Relaxed structures from a DFT study of interstitial H in Zn4SeS3 (P-43m)

They can include metastable forms and reference structures, such as a clean host or a free molecule. Learned potentials proposed many of the starting structures, and made any amorphous part.

A periodic cell (HS18Se6Zn24, charge +1), relaxed in r2SCAN:
49
Lattice="-5.4591 -5.4591 5.4591 -5.4591 5.4591 5.4591 -5.4591 0 -10.9182" pbc="T T T"
Se -5.479 0.021 -10.892
Zn -6.874 -1.412 -9.489
Zn -6.993 1.341 -6.743
S -8.124 -2.684 -5.493
Se -5.445 0.009 -5.47
Se -10.922 -0.003 -5.448
S -8.232 2.758 -5.41
Zn -9.02 -4.455 -4.449
Zn -6.799 -1.386 -4.027
Zn -9.533 1.388 -4.04
H -10.649 -3.445 -3.43
S -8.166 0.005 -2.742
S -2.706 -0.003 -2.722
S -10.906 2.738 -2.736
S -5.42 2.696 -2.718
S -11.147 -2.549 -2.546
Zn -6.803 -4.033 -1.378
Zn -4.038 -1.382 -1.387
Zn -12.278 1.406 -1.444
Zn -6.844 1.404 -1.388
Zn -9.525 4.037 -1.388
Zn -9.405 -1.332 -1.332
S -8.169 -2.742 0.008
Se -10.92 -0.002 -0.001
Se -5.455 -0.001 0.004
S -8.184 2.728 -0.001
Zn -9.494 -4.08 1.405
Zn -12.244 -1.462 1.419
Zn -6.861 -1.376 1.407
Zn -9.507 1.403 1.404
Zn -4.075 1.404 1.401
Zn -6.851 4.057 1.398
S -5.472 -2.721 2.725
S -8.192 0.004 2.736
S -2.749 -0.004 2.738
S -10.887 2.735 2.738
S -5.465 2.724 2.735
S -13.568 -0.046 2.769
Zn -6.867 -4.026 4.046
Zn -4.1 -1.401 4.045
Zn -9.517 -1.394 4.058
Zn -6.864 1.4 4.062
Zn -4.101 4.05 4.055
S -8.2 -2.732 5.464
Se -10.908 -0.009 5.464
S -8.179 2.737 5.467
Zn -6.997 -1.283 6.803
Zn -9.541 1.426 6.842
S -8.246 0.045 8.221

A periodic cell (HS18Se6Zn24, charge -1), relaxed in r2SCAN:
49
Lattice="-5.4591 -5.4591 5.4591 -5.4591 5.4591 5.4591 -5.4591 0 -10.9182" pbc="T T T"
Zn -6.828 1.336 -6.844
S -8.171 -2.741 -5.639
S -8.179 2.703 -5.504
Se -10.808 -5.381 -5.393
Se -5.531 -0.104 -5.386
Zn -4.068 1.324 -4.078
Zn -9.5 1.404 -4.085
Zn -12.244 4.086 -4.1
Zn -9.267 -3.873 -3.874
Zn -7.024 -1.63 -3.893
H -8.082 -2.833 -2.843
S -10.909 2.703 -2.757
S -10.973 -2.732 -2.716
S -8.203 0.043 -2.713
S -2.667 0 -2.735
S -5.421 2.695 -2.746
Zn -7.033 -3.903 -1.627
Zn -12.31 1.352 -1.48
Zn -9.517 -1.421 -1.416
Zn -3.969 -1.397 -1.4
Zn -6.837 1.406 -1.413
Zn -9.561 4.005 -1.345
S -8.225 -2.74 0.04
Se -10.924 -0.008 -0.004
Se -5.435 -0.023 -0.022
S -8.152 2.705 0.009
Zn -12.298 -1.469 1.378
Zn -6.848 -1.432 1.377
Zn -9.459 1.356 1.384
Zn -4.041 1.405 1.373
Zn -6.806 4.085 1.354
S -5.444 -2.757 2.679
S -13.655 -0.184 2.737
S -8.147 -0.034 2.726
S -2.706 0 2.677
S -10.749 2.715 2.728
S -5.437 2.735 2.709
Zn -4.051 -1.401 3.965
Zn -6.83 1.392 4.038
Zn -6.79 -4.087 4.074
Zn -9.539 -1.383 4.056
S -8.183 -2.741 5.413
Se -5.432 -0.029 5.429
Se -10.979 0.065 5.352
S -8.129 2.722 5.46
Zn -6.863 -1.429 6.825
Zn -9.526 1.365 6.784
S -8.203 -0.034 8.129
Zn -9.53 -1.375 9.532

A periodic cell (HS18Se6Zn24, atomic moments summing to 0.6 μB), relaxed in r2SCAN with forces of up to 0.11 eV/Å left:
49
Lattice="-5.4591 -5.4591 5.4591 -5.4591 5.4591 5.4591 -5.4591 0 -10.9182" pbc="T T T"
Zn -6.857 1.371 -6.867
S -8.165 -2.741 -5.532
Se -5.45 -0.017 -5.462
S -8.184 2.708 -5.479
Zn -6.865 -1.442 -4.053
Zn -9.505 1.383 -4.075
Zn -12.294 4.059 -4.08
Zn -9.466 -4.035 -4.05
H -8.103 -2.882 -2.877
S -10.903 2.713 -2.754
S -10.928 -2.745 -2.732
S -8.178 -0.003 -2.734
S -2.695 -0.004 -2.729
S -5.438 2.712 -2.743
Zn -6.876 -4.055 -1.45
Zn -9.513 -1.414 -1.407
Zn -4.024 -1.399 -1.406
Zn -12.293 1.367 -1.443
Zn -6.839 1.395 -1.411
Zn -9.525 4.024 -1.39
S -8.184 -2.745 0.001
Se -16.345 0.001 -0.003
Se -10.915 -0.01 -0.003
Se -5.446 -0.015 -0.014
S -8.163 2.716 -0.006
Zn -9.5 -4.086 1.4
Zn -12.303 -1.439 1.379
Zn -6.844 -1.415 1.388
Zn -9.485 1.377 1.378
Zn -4.051 1.393 1.388
Zn -6.837 4.065 1.384
S -5.439 -2.744 2.703
S -13.646 -0.069 2.717
S -8.164 -0.013 2.717
S -2.718 -0.011 2.702
S -10.861 2.714 2.717
S -5.446 2.727 2.713
Zn -9.502 -1.409 4.043
Zn -4.053 -1.4 4.018
Zn -6.839 1.395 4.042
Zn -6.826 -4.059 4.059
S -8.181 -2.743 5.445
Se -10.909 -0.005 5.425
Se -5.443 -0.018 5.44
S -8.164 2.722 5.445
Zn -6.848 -1.418 6.839
Zn -9.505 1.383 6.828
S -8.18 -0.02 8.159
Zn -9.507 -1.406 9.506

A periodic cell (HS18Se6Zn24, charge +1), relaxed in r2SCAN with forces of up to 0.18 eV/Å left:
49
Lattice="-5.4591 -5.4591 5.4591 -5.4591 5.4591 5.4591 -5.4591 0 -10.9182" pbc="T T T"
Zn -6.863 -1.366 -9.494
Zn -6.865 1.409 -6.863
Se -10.907 -5.443 -5.466
S -8.143 -2.619 -5.517
Se -10.902 0.028 -5.457
Se -5.457 0.034 -5.451
S -8.186 2.745 -5.466
Zn -9.908 -3.535 -4.479
Zn -9.509 1.421 -4.051
Zn -6.846 -1.344 -4.018
S -5.448 -2.69 -2.719
S -10.96 -2.628 -2.705
S -8.185 0.038 -2.716
S -2.719 0.018 -2.731
S -10.908 2.753 -2.729
Zn -14.947 -1.378 -1.422
Zn -4.041 -1.362 -1.381
Zn -9.499 -1.339 -1.386
Zn -12.307 1.413 -1.426
Zn -6.841 1.412 -1.382
Zn -6.77 -3.939 -1.29
Zn -9.574 3.96 -1.266
S -8.195 -2.682 0.02
Se -10.921 0.046 0.012
Se -5.448 0.02 0.009
S -8.163 2.714 0.056
Zn -12.221 -1.483 1.334
Zn -9.499 -4.044 1.411
Zn -6.858 -1.352 1.418
Zn -9.513 1.409 1.446
Zn -4.061 1.448 1.372
Zn -6.837 4.083 1.425
H -14.375 0.467 2.19
S -5.452 -2.698 2.724
S -2.717 0.059 2.697
S -5.439 2.755 2.741
S -10.886 -2.738 2.754
S -8.175 0.028 2.753
S -13.458 -0.192 2.936
Zn -6.865 -4.038 4.025
Zn -4.063 -1.306 3.984
Zn -9.496 -1.375 4.054
Zn -6.842 1.425 4.065
S -8.174 -2.705 5.447
Se -10.892 0.014 5.477
S -8.157 2.767 5.462
Zn -6.915 -1.311 6.835
Zn -9.505 1.457 6.851
S -8.2 0.052 8.188

A periodic cell (HS18Se6Zn24, charge +1), relaxed in r2SCAN with forces of up to 0.42 eV/Å left:
49
Lattice="-5.4591 -5.4591 5.4591 -5.4591 5.4591 5.4591 -5.4591 0 -10.9182" pbc="T T T"
S -8.016 -0.239 -8.042
H -7.136 -0.846 -7.187
Zn -6.746 1.542 -6.77
Se -5.426 -0.018 -5.452
S -8.197 2.731 -5.453
Se -10.906 5.444 -5.468
S -8.174 -2.795 -5.438
Zn -12.298 -1.381 -4.056
Zn -6.845 -1.428 -4.062
Zn -9.48 1.348 -4.061
Zn -9.499 -4.111 -4.038
S -10.889 -2.726 -2.76
S -8.162 -0.036 -2.739
S -2.741 -0.014 -2.737
S -10.878 2.666 -2.738
S -5.455 2.703 -2.729
Zn -6.851 -4.076 -1.405
Zn -14.947 -1.387 -1.411
Zn -9.492 -1.411 -1.401
Zn -4.039 -1.434 -1.432
Zn -12.297 1.356 -1.399
Zn -6.858 1.365 -1.414
Zn -9.494 4.03 -1.412
S -8.174 -2.748 -0.009
Se -5.439 -0.052 0.002
Se -10.904 -0.035 -0.003
S -8.177 2.699 -0.012
Zn -4.372 1.763 1.064
Zn -9.502 -4.054 1.404
Zn -12.305 -1.412 1.409
Zn -6.872 -1.43 1.41
Zn -9.521 1.39 1.38
Zn -6.898 4.074 1.376
S -5.473 -2.785 2.706
S -13.633 -0.03 2.738
S -8.183 -0.012 2.695
S -10.909 2.704 2.723
S -5.487 2.757 2.749
Zn -6.858 -4.114 4.036
Zn -9.518 -1.384 4.006
Zn -6.864 1.343 4.034
Zn -4.147 -1.55 4.129
S -8.142 -2.702 5.412
Se -10.914 -0.029 5.445
Se -5.44 -0.015 5.441
S -8.194 2.671 5.42
Zn -6.763 3.907 6.731
Zn -9.516 1.361 6.842
S -8.176 -0.012 8.175

A periodic cell (HS18Se6Zn24, charge -1), relaxed in r2SCAN with forces of up to 0.19 eV/Å left:
49
Lattice="-5.4591 -5.4591 5.4591 -5.4591 5.4591 5.4591 -5.4591 0 -10.9182" pbc="T T T"
Zn -6.903 1.474 -7.015
Se -5.451 0.041 -5.567
S -8.152 -2.703 -5.504
S -8.195 2.723 -5.489
Zn -9.476 -4.07 -4.149
Zn -6.812 -1.36 -4.133
Zn -9.527 1.357 -4.139
S -10.776 -2.742 -2.774
S -8.138 0.018 -2.783
S -2.733 0 -2.843
S -10.881 2.736 -2.812
Zn -6.818 -4.044 -1.465
Zn -9.454 -1.378 -1.452
Zn -12.289 1.456 -1.462
Zn -9.512 4.083 -1.485
Zn -4.064 -1.338 -1.44
Zn -6.782 1.38 -1.435
S -8.121 -2.699 -0.055
Se -10.902 0.01 -0.075
S -8.173 2.744 -0.11
Se -5.331 0.113 0.011
Zn -9.497 -4.039 1.297
Zn -12.316 -1.397 1.32
Zn -6.773 -1.324 1.298
Zn -9.5 1.437 1.307
Zn -6.866 4.062 1.31
Zn -3.763 1.673 1.568
S -10.914 -2.729 2.624
S -5.445 -2.71 2.642
S -8.176 0.029 2.614
S -2.7 -0.113 2.699
S -13.606 0.011 2.665
S -5.546 2.746 2.687
S -10.888 2.758 2.663
Zn -6.823 -4.088 3.922
Zn -9.51 -1.382 3.906
Zn -4.098 -1.396 4.049
Zn -6.839 1.349 4.025
S -8.155 -2.716 5.201
Se -10.884 -0.009 5.381
S -8.168 2.747 5.358
Se -5.529 -0.075 5.486
Zn -9.504 1.46 6.765
Zn -6.826 4.055 6.763
Zn -7.056 -1.606 6.987
H -8.157 -2.722 7.964
S -8.196 0.135 8.137
Zn -9.452 -1.434 9.371
Se -10.884 0.002 10.821

A periodic cell (HS18Se6Zn24, charge -1), relaxed in r2SCAN:
49
Lattice="-5.4591 -5.4591 5.4591 -5.4591 5.4591 5.4591 -5.4591 0 -10.9182" pbc="T T T"
Zn -6.816 -1.354 -9.541
Zn -6.866 1.347 -6.825
S -8.169 -2.741 -5.613
Se -10.91 -0.012 -5.462
S -8.197 2.733 -5.489
Se -10.829 -5.37 -5.377
Se -5.539 -0.083 -5.38
Zn -4.09 1.34 -4.054
Zn -9.524 1.445 -4.074
Zn -9.302 -3.859 -3.869
Zn -7.037 -1.591 -3.89
H -8.179 -2.732 -2.786
S -11.032 -2.738 -2.72
S -2.699 0.004 -2.709
S -8.198 0.103 -2.724
S -10.929 2.734 -2.741
Zn -6.996 -3.937 -1.546
Zn -9.413 -1.52 -1.527
Zn -4.012 -1.4 -1.387
Zn -12.287 1.347 -1.444
Zn -6.85 1.446 -1.396
Zn -9.563 4.041 -1.351
Se -10.869 -0.052 -0.055
Se -5.465 -0.007 -0.008
S -8.175 2.733 0.023
S -8.214 -2.75 0.078
Zn -12.29 -1.423 1.362
Zn -6.865 -1.41 1.409
Zn -9.5 1.357 1.371
Zn -4.069 1.411 1.392
Zn -6.835 4.093 1.385
S -10.897 -2.733 2.723
S -5.466 -2.742 2.713
S -13.646 -0.135 2.742
S -8.171 -0.006 2.74
S -2.74 0.006 2.702
S -10.8 2.71 2.734
S -5.456 2.747 2.731
Zn -4.065 -1.398 4.007
Zn -6.819 -4.078 4.096
Zn -9.547 -1.371 4.063
Zn -6.847 1.405 4.061
S -8.211 -2.73 5.431
Se -10.973 0.058 5.396
S -8.155 2.735 5.476
Zn -6.9 -1.407 6.84
Zn -9.539 1.39 6.823
S -8.216 -0.007 8.155
Zn -9.548 -1.356 9.543

A periodic cell (HS18Se6Zn24, charge +1), relaxed in r2SCAN with forces of up to 0.18 eV/Å left:
49
Lattice="-5.4591 -5.4591 5.4591 -5.4591 5.4591 5.4591 -5.4591 0 -10.9182" pbc="T T T"
Zn -6.882 1.386 -6.856
Zn -9.394 -1.359 -6.766
Se -5.504 -0.027 -5.462
S -8.215 2.71 -5.461
S -8.166 -2.763 -5.421
Zn -9.525 -4.081 -4.057
Zn -9.562 1.396 -4.07
Zn -6.894 -1.386 -4.032
Zn -4.153 1.363 -4.039
S -10.956 -2.775 -2.759
S -5.524 -2.721 -2.697
S -13.606 -0.068 -2.713
S -8.243 -0.003 -2.722
S -2.805 -0.029 -2.727
S -10.939 2.725 -2.735
S -5.519 2.714 -2.722
Zn -9.623 -1.402 -1.461
Zn -6.888 -4.085 -1.402
Zn -4.099 -1.451 -1.378
Zn -12.319 1.395 -1.401
Zn -6.92 1.404 -1.402
Zn -9.546 4.048 -1.392
S -8.309 -2.778 -0.041
Se -10.945 -0.011 0.014
Se -5.496 -0.014 0.014
S -8.225 2.722 0.022
Zn -7.389 -1.034 1.028
Zn -12.365 -1.404 1.399
Zn -4.096 1.394 1.439
Zn -9.612 1.454 1.411
Zn -6.897 4.053 1.415
H -5.628 -2.011 1.939
S -13.679 -0.019 2.741
S -2.732 -0.011 2.706
S -5.487 2.731 2.731
S -8.301 0.034 2.778
S -5.249 -2.913 2.884
Zn -7.024 -4.136 4.117
Zn -9.626 -1.426 4.086
Zn -6.849 1.401 4.056
Zn -4.072 4.038 4.064
Se -5.471 -5.441 5.42
Se -5.476 -0.029 5.434
S -8.257 -2.734 5.46
Se -10.964 0.008 5.494
S -8.182 2.721 5.457
Zn -6.855 -1.441 6.832
Zn -9.379 1.269 6.806
Zn -6.84 4.063 6.842

A periodic cell (HS18Se6Zn24, charge +1), relaxed in r2SCAN:
49
Lattice="-5.4591 -5.4591 5.4591 -5.4591 5.4591 5.4591 -5.4591 0 -10.9182" pbc="T T T"
Zn -6.731 1.298 -7.014
Zn -9.499 -1.405 -6.863
S -8.168 -2.706 -5.453
Se -5.414 -0.01 -5.452
S -8.025 2.593 -5.259
H -7.162 1.743 -4.651
Zn -9.455 -4.032 -4.056
Zn -12.28 -1.399 -4.088
Zn -6.832 -1.398 -4.044
Zn -9.613 1.321 -3.938
S -13.584 0.044 -2.768
S -10.875 -2.707 -2.744
S -8.171 -0.022 -2.69
S -2.697 0.008 -2.73
S -10.926 2.744 -2.7
Zn -6.823 -4.035 -1.367
Zn -9.481 -1.422 -1.352
Zn -4.043 -1.38 -1.422
Zn -12.301 1.422 -1.351
Zn -6.828 1.398 -1.378
Zn -9.485 4.042 -1.391
S -8.155 -2.729 0.033
Se -16.334 -0.003 0.031
Se -10.898 0 0.004
Se -5.431 -0.007 0.003
S -8.177 2.718 -0.005
Zn -9.486 -4.045 1.416
Zn -6.825 -1.388 1.417
Zn -9.506 1.406 1.407
Zn -4.018 1.395 1.364
Zn -6.876 4.07 1.359
Zn -12.212 -1.276 1.545
S -5.43 -2.734 2.737
S -8.167 0.008 2.727
S -2.717 -0.016 2.703
S -10.898 2.733 2.733
S -5.459 2.707 2.684
S -10.867 -2.722 2.778
S -13.641 0.034 2.776
Zn -6.837 -4.052 4.066
Zn -9.466 -1.379 4.085
Zn -6.861 1.402 4.06
Se -5.437 0.01 5.438
S -8.168 2.748 5.431
S -8.149 -2.727 5.464
Se -10.888 0.003 5.469
Zn -9.498 1.447 6.82
Zn -6.852 4.029 6.844
Zn -9.801 -1.076 9.149

A periodic cell (HS18Se6Zn24, charge -1), relaxed in r2SCAN:
49
Lattice="-5.4591 -5.4591 5.4591 -5.4591 5.4591 5.4591 -5.4591 0 -10.9182" pbc="T T T"
Zn -6.958 1.353 -6.858
S -8.179 -2.731 -5.548
Se -5.494 -0.016 -5.474
S -8.254 2.721 -5.492
Se -10.868 -5.383 -5.374
Zn -6.917 -1.431 -4.052
Zn -9.57 1.424 -4.074
Zn -4.103 1.351 -4.019
Zn -9.353 -3.853 -3.838
S -11.15 -2.753 -2.763
S -8.204 0.07 -2.776
H -8.343 -2.787 -2.673
S -2.749 -0.032 -2.7
S -10.982 2.713 -2.745
S -5.491 2.713 -2.736
Zn -9.357 -1.665 -1.647
Zn -7.037 -3.971 -1.515
Zn -4.091 -1.434 -1.403
Zn -12.321 1.329 -1.406
Zn -6.906 1.42 -1.404
Zn -9.567 4.008 -1.406
Se -10.861 -0.115 -0.118
Se -5.516 -0.026 -0.011
S -8.23 2.712 0.017
S -8.224 -2.764 0.126
Zn -12.304 -1.429 1.32
Zn -9.589 1.336 1.35
Zn -6.902 -1.405 1.443
Zn -1.404 -1.367 1.368
Zn -4.119 1.393 1.384
Zn -6.888 4.07 1.376
S -5.509 -2.753 2.742
S -13.659 -0.148 2.711
S -8.235 0.003 2.741
S -2.804 -0.029 2.7
S -10.912 2.712 2.698
S -5.504 2.733 2.723
Zn -4.102 -1.427 4.043
Zn -6.87 -4.105 4.104
Zn -9.597 -1.383 4.054
Zn -6.899 1.401 4.058
Zn -4.139 4.093 4.076
S -8.271 -2.744 5.419
Se -11.013 0.044 5.402
Se -5.504 -0.019 5.454
S -8.217 2.725 5.47
Zn -6.982 -1.394 6.824
Zn -9.593 1.391 6.834
S -8.268 0.005 8.168

A periodic cell (HS36Se12Zn48, charge +1), relaxed in r2SCAN with forces of up to 0.19 eV/Å left:
97
Lattice="5.4591 10.9182 5.4591 5.4591 5.4591 -10.9182 -5.4591 10.9182 -5.4591" pbc="T T T"
Zn 4.039 12.303 -12.304
Zn 1.368 14.946 -12.303
Zn 4.073 23.25 -12.298
Se 5.457 10.91 -10.906
S 2.728 13.653 -10.916
Se -0.007 16.384 -10.923
Se 5.471 16.377 -10.9
S 2.739 19.096 -10.914
Se 5.461 21.846 -10.905
Zn 3.912 9.644 -9.568
Zn 1.368 12.345 -9.54
Zn 6.858 12.322 -9.51
Zn -1.422 14.978 -9.531
Zn 4.056 14.988 -9.516
Zn 1.395 17.776 -9.508
Zn 6.866 17.782 -9.502
Zn 4.064 20.449 -9.51
Zn 6.864 23.231 -9.503
H 5.71 7.48 -8.894
S 2.668 10.977 -8.158
S 0.007 13.684 -8.207
S 5.46 13.654 -8.191
S 2.731 16.388 -8.19
S 8.194 16.384 -8.172
S 5.452 19.11 -8.19
S 2.716 21.833 -8.191
S 8.182 21.83 -8.178
S 5.449 24.555 -8.18
S 5.219 8.365 -8.011
Zn 1.362 9.521 -6.86
Zn -1.349 12.312 -6.93
Zn 4.055 12.354 -6.853
Zn 1.411 14.997 -6.854
Zn 6.851 14.983 -6.858
Zn 4.054 17.791 -6.854
Zn 1.384 20.433 -6.865
Zn 6.834 20.438 -6.864
Zn 4.034 23.225 -6.856
Zn 6.95 9.59 -6.788
Zn 3.912 6.803 -6.737
Se -0.014 10.925 -5.45
Se 5.446 10.93 -5.459
S -2.667 13.678 -5.503
S 8.184 13.656 -5.453
Se 0.009 16.389 -5.458
Se 5.449 16.381 -5.462
Se 10.902 16.381 -5.45
S 2.718 19.111 -5.463
S 8.169 19.109 -5.455
Se 5.443 21.836 -5.461
S -2.743 8.195 -5.449
S 2.67 8.215 -5.407
S 2.724 13.66 -5.448
Zn -3.569 11.911 -4.451
Zn -1.339 9.44 -4.056
Zn 1.409 12.316 -4.054
Zn 4.055 14.99 -4.053
Zn 1.41 17.78 -4.051
Zn 6.83 17.777 -4.055
Zn 4.036 20.437 -4.067
Zn 1.377 6.832 -4.031
Zn 4.058 9.531 -4.041
Zn 6.856 12.324 -4.048
Zn -1.35 14.989 -4.039
Zn 9.501 14.952 -4.026
S 2.723 5.449 -2.717
S 0.012 8.16 -2.687
S 5.448 8.184 -2.731
S -2.664 10.859 -2.688
S 2.724 10.921 -2.721
S 5.444 13.645 -2.73
S 0.022 13.654 -2.717
S -2.711 16.385 -2.733
S 2.733 16.389 -2.721
S 8.165 16.373 -2.727
S -0.009 19.108 -2.735
S 5.44 19.112 -2.732
S 2.713 21.844 -2.73
Zn 1.369 4.053 -1.421
Zn 4.054 6.854 -1.394
Zn 1.408 9.524 -1.384
Zn -1.354 12.333 -1.382
Zn 4.043 12.323 -1.396
Zn 1.411 15.002 -1.385
Zn 6.831 14.965 -1.398
Zn 4.054 17.784 -1.386
Zn 1.389 20.415 -1.423
S 2.725 8.183 0.007
Se 5.443 10.913 -0.008
S 2.719 13.65 0.005
S 8.174 13.649 -0.004
Se 5.448 16.374 0.004
Zn 4.046 9.521 1.395
Zn 6.84 12.31 1.38
Zn 4.038 14.979 1.391
S 5.451 13.648 2.714
Zn 4.052 12.352 4.046

A periodic cell (HS36Se12Zn48, charge -1), relaxed in r2SCAN:
97
Lattice="5.4591 10.9182 5.4591 5.4591 5.4591 -10.9182 -5.4591 10.9182 -5.4591" pbc="T T T"
Se 0.089 16.454 -16.283
S 2.728 16.203 -13.644
Zn 1.385 14.907 -12.296
Zn 4.066 23.267 -12.307
Se 5.372 16.456 -10.989
S 2.739 13.609 -10.907
Se 0.002 16.355 -10.92
S 2.684 19.117 -10.853
Zn 4.063 15.011 -9.555
Zn 4.043 9.501 -9.528
Zn 1.401 12.301 -9.514
Zn -1.401 14.963 -9.53
Zn 6.831 17.739 -9.544
Zn 1.389 17.753 -9.496
Zn 4.049 20.427 -9.523
S 5.378 8.195 -8.152
S 2.729 10.909 -8.19
S 8.166 10.987 -8.153
S 0.014 13.648 -8.207
S 5.448 13.663 -8.21
S 2.71 16.357 -8.174
S 8.189 16.379 -8.182
S -0.011 19.077 -8.167
S 5.449 19.091 -8.196
S 2.72 21.828 -8.186
S 8.185 21.814 -8.189
S 5.443 24.53 -8.187
Zn 1.396 9.514 -6.858
Zn 6.859 9.499 -6.88
Zn -1.372 12.283 -6.914
Zn 4.074 12.314 -6.878
Zn 6.855 14.97 -6.872
Zn 4.047 17.759 -6.868
Zn 1.393 20.418 -6.866
Zn 6.846 20.41 -6.872
Zn 4.042 23.215 -6.854
Zn 4.037 6.828 -6.845
Zn 1.351 14.995 -6.813
S -2.715 13.634 -5.621
S 2.724 8.179 -5.456
Se 0.002 10.904 -5.451
Se 5.458 10.92 -5.455
S 2.742 13.643 -5.483
Se 5.462 16.374 -5.463
S 2.71 19.077 -5.464
S 8.186 19.09 -5.472
Se 5.456 21.818 -5.461
S 8.194 13.668 -5.443
Se -0.085 16.299 -5.367
Zn -1.384 9.448 -4.07
Zn 4.078 9.491 -4.065
Zn 1.464 12.288 -4.072
Zn 6.864 12.319 -4.059
Zn 4.055 14.967 -4.075
Zn 9.567 15.004 -4.076
Zn 1.353 17.747 -4.068
Zn 6.869 17.767 -4.057
Zn 4.043 20.409 -4.077
Zn 1.418 6.847 -4.05
Zn -3.822 12.515 -3.853
Zn -1.585 14.763 -3.877
H -2.653 13.55 -2.81
S 2.751 5.459 -2.741
S 0.021 8.161 -2.718
S 2.749 10.879 -2.727
S 0.152 13.636 -2.737
S 5.449 13.64 -2.729
S 2.744 16.381 -2.748
S 8.184 16.358 -2.73
S 0.006 19.127 -2.718
S 5.464 19.101 -2.739
S 2.727 21.803 -2.747
Zn -1.587 12.487 -1.614
Zn 1.393 4.059 -1.451
Zn -1.393 6.831 -1.4
Zn 1.357 9.556 -1.37
Zn 4.058 12.293 -1.404
Zn 1.452 14.98 -1.391
Zn 6.848 14.965 -1.405
Zn 4.069 17.763 -1.42
Zn 1.379 20.465 -1.352
Zn 4.072 6.823 -1.345
Se 0.01 5.439 0.002
S 2.716 8.201 -0.005
Se 5.456 10.897 -0.002
S 2.742 13.623 0.008
S 8.176 13.632 -0.002
Se -0.001 16.361 -0.011
Se 5.461 16.369 0.003
S 2.727 19.071 -0.019
Zn 1.402 6.872 1.399
Zn 4.042 9.509 1.403
Zn 6.854 12.294 1.4
Zn 4.054 14.956 1.392
Zn 1.397 17.753 1.398
S 5.446 13.627 2.716
Zn 4.103 12.274 4.099

A periodic cell (HS36Se12Zn48, atomic moments summing to 0.6 μB), relaxed in r2SCAN:
97
Lattice="5.4591 10.9182 5.4591 5.4591 5.4591 -10.9182 -5.4591 10.9182 -5.4591" pbc="T T T"
S 2.731 16.315 -13.644
Zn 1.38 14.947 -12.307
Zn 4.072 23.256 -12.303
Se 0.002 10.916 -10.917
S 2.731 13.633 -10.918
Se 0.004 16.381 -10.919
Se 5.451 16.39 -10.922
S 2.721 19.108 -10.9
Se 5.464 21.842 -10.91
Zn 4.041 9.516 -9.531
Zn 1.407 12.314 -9.51
Zn -1.409 14.975 -9.536
Zn 4.052 14.979 -9.531
Zn 1.404 17.773 -9.5
Zn 6.863 17.771 -9.511
Zn 4.056 20.441 -9.52
S 5.419 8.185 -8.187
S 2.731 10.918 -8.187
S 8.194 10.947 -8.175
S -0.003 13.65 -8.201
S 5.453 13.653 -8.195
S 2.727 16.367 -8.182
S 5.45 19.102 -8.193
S 2.726 21.831 -8.183
S 5.447 24.555 -8.19
Zn 1.389 9.518 -6.87
Zn 6.856 9.506 -6.88
Zn -1.385 12.299 -6.887
Zn 4.069 12.315 -6.861
Zn 1.381 14.977 -6.857
Zn 6.851 14.978 -6.865
Zn 4.055 17.77 -6.859
Zn 1.383 20.428 -6.869
Zn 6.845 20.43 -6.87
Zn 4.05 23.226 -6.854
Zn 4.037 6.847 -6.849
Se 0.004 5.462 -5.454
S 2.717 8.191 -5.461
Se 0.005 10.919 -5.456
Se 5.472 10.919 -5.46
S -2.727 13.645 -5.516
S 2.727 13.643 -5.471
S 8.188 13.66 -5.453
Se 5.462 16.381 -5.456
S 2.72 19.102 -5.468
S 8.181 19.106 -5.468
Se -5.436 10.934 -5.436
Se -0.012 16.364 -5.434
Zn -1.39 9.492 -4.079
Zn 4.058 9.518 -4.074
Zn 1.421 12.312 -4.056
Zn 6.869 12.32 -4.051
Zn 4.052 14.974 -4.076
Zn 9.525 14.99 -4.061
Zn 1.401 17.774 -4.052
Zn 6.868 17.776 -4.052
Zn 4.051 20.426 -4.076
Zn 1.413 6.855 -4.048
Zn -4.018 12.349 -4.023
Zn -1.432 14.945 -4.034
H -2.69 13.541 -2.829
S -2.726 5.453 -2.726
S 2.738 5.455 -2.728
S 0.001 8.178 -2.731
S 5.444 8.181 -2.731
S 2.736 10.91 -2.727
S 5.449 13.646 -2.737
S 0.042 13.651 -2.721
S 2.741 16.381 -2.732
S 8.183 16.369 -2.726
S 0 19.116 -2.732
S 5.456 19.107 -2.738
S 2.731 21.824 -2.736
Zn 1.384 4.06 -1.424
Zn -1.393 6.847 -1.396
Zn 4.062 6.848 -1.382
Zn 1.385 9.521 -1.404
Zn -1.424 12.331 -1.426
Zn 4.062 12.312 -1.398
Zn 1.42 14.998 -1.389
Zn 6.841 14.972 -1.408
Zn 4.069 17.775 -1.403
Zn 1.393 20.444 -1.396
Se 0.008 5.454 0.01
S 2.722 8.193 -0.006
Se 5.463 10.917 0.003
S 2.73 13.644 0
S 8.178 13.646 -0.006
S 2.728 19.1 -0.01
Zn 1.407 6.868 1.407
Zn 4.049 9.518 1.391
Zn 6.866 12.315 1.407
Zn 4.052 14.975 1.389
Zn 1.412 17.778 1.412
S 2.736 10.919 2.738
S 5.45 13.643 2.721
Zn 4.074 12.31 4.075
